ordered Sn0.5Si0.5O2 (space group No. 5), +1.5% uniaxial strain along [010]; DFT (PBE) (remark: doubtful); harmonic mean of the directional hole effective masses: 1.891 m0
ordered BaZr0.5Ti0.5O3 (space group No. 99); DFT (PBE) (remark: doubtful); harmonic mean of the directional hole effective masses: 1.219 m0
HfGeO4 (space group No. 65); SCAN; harmonic mean of the directional hole effective masses: 1.664 m0
PbSi4C5 (space group R3m); r2SCAN meta-GGA; harmonic mean of the directional hole effective masses: 0.595 m0
ordered SnS1.5Se0.5, 2D sheet; AM05; harmonic mean of the directional hole effective masses: 0.450 m0
MgHf2O5 (space group No. 63), at 5 GPa; DFT (PBEsol) (remark: doubtful); harmonic mean of the directional hole effective masses: 0.996 m0
Li2ZnSnSe4 (space group I-4); optB88-vdW; harmonic mean of the directional hole effective masses: 0.427 m0
LiLu4ScS8 (space group No. 216); optB88-vdW; harmonic mean of the directional hole effective masses: 0.699 m0